SiGe3O8 (P-4, tetragonal), +1.2% (001) biaxial strain; r2SCAN50; volume per atom: 16.1 A^3/atom
BeCd3TeS3 (R3m, rhombohedral); PBEsol+D3; electron band mass: 0.17 m0